AgK₂Sb (Cmcm)
functional: PBEsol
formation enthalpy: -0.38 eV/atom